Calculated properties

Calculations on P42/nmc-phase ZrO2 with 12.5% Y and 6.25% Ce cation substitution, compensated by vacancies on 3.12% of the O sites (0 GPa, Zr26Y4Ce2O62 quasirandom supercell, single configuration) with HSE06 on r2SCAN+rVV10 geometries (remark: the same calculation in r2SCAN+rVV10 missed its lab check; the polar phase is strongly distorted) yield an energy referenced to the polar Pca21 structure of -30.5 meV per formula unit.

With RPBE-D3//r2SCAN+rVV10, we obtain for HCl on an aminated monoclinic HfO2(001) slab with 3.8 bridging NH2 and 3.8 bridging OH per nm² (coverage 0.95 per nm², reacted: split into Cl (on Hf) and H (on O), 1 Cl-H bond opened) (remark: not checked against measurements; the surface is metastable, as it has a lower form; other products may be lower) a reactive adsorption energy relative to the gas-phase molecule (negative = exothermic) of -1.12 eV.

With r2SCAN, we obtain for an In atom (bonded to 5 O and 1 H; to 6 O without the defect; 2.17 Å from the defect) at an O vacancy holding one H (charge +1; as H on metal; the missing O was bonded to 4 In; nearest metals In at 2.2 Å, In at 2.2 Å, In at 2.4 Å, In at 2.6 Å and In at 3.6 Å) in glassy In2O3 (remark: not checked against measurements; a learned potential made the glass; includes a lasting rearrangement of the glass; without the cell's charged background, about 0.2 eV higher per unit of positive charge; with the core hole its sign may differ) a ΔE_B(In 1s, initial state) with respect to the pristine-film In average of 0.58 eV and an In 1s BE shift (initial state only, same atom, defective minus pristine) of 0.53 eV.

With transition-state theory on optB88-vdW//r2SCAN+rVV10, we obtain for tricarbonyl(cycloheptatriene)molybdenum adsorbed on a full inhibitor layer of butanal (bound by butanal → C4H7O* + ½ H2; 5.9 per nm²) on clean (110) facet of Mo (cell footprint 1.54 nm²) (remark: not checked against measurements; with estimated vibrations) a base-10 logarithm of the rate constant for desorption of the intact molecule in s⁻¹ at 150 °C of 10.8, a base-10 logarithm of the rate constant for desorption of the intact molecule in s⁻¹ at 250 °C of 12.2 and a base-10 logarithm of the rate constant for desorption of the intact molecule in s⁻¹ at 350 °C of 13.1.

Calculations on the etch step (*Si)2(*SiH)SiH + H2O(g) + H2O(g) → (*Si)(*SiH)SiH(OH) + *SiH + H2O(g) (H2O breaking the Si-Si back bond, with a second H2O as the proton's relay) on (2×1) Si(100) with H on every dimer atom, one each (simulation cell with a 1.18 nm² cross-section parallel to the surface) with rev-vdW-DF2//r2SCAN+rVV10 (remark: r2SCAN+rVV10 missed its lab check on barriers) yield a ΔE‡ relative to the adsorbed state of 1.54 eV, an energy of the transition state relative to the isolated reactants of 0.99 eV, an energy barrier of the back reaction from the adsorbed products of 1.34 eV and an overall activation energy with desorption included, taken as the largest climb from any state to a later one of 1.54 eV.

Calculations on the Si interstitial (Si_{i}) in hexagonal boron nitride with DD-RSH-CAM (remark: a lower state may be missing; this method missed its lab check) yield a highest stable defect charge state of 4 e and a minimum stable charge state of -3 e.

With ωB97M-V//ωB97X-D3(BJ), we obtain for the gas-phase dissociative electron attachment e⁻ + HfCl(OMe)2 → HfCl(OMe)⁻ + OCH3 (remark: not checked against measurements) a thermochemical onset at 0 K of 4.23 eV.

With rev-vdW-DF2, we obtain for the reaction OCHNCHO* → OCHNCO* + H* on Cu(111) a breaking C-H bond distance at the TS of 1.70 Å, an imaginary frequency of the transition state (magnitude, rigid slab) of 656 1/cm, a q_ads(TS), net Bader charge of -0.78 e and a ZPE difference between transition state and initial state of -0.21 eV.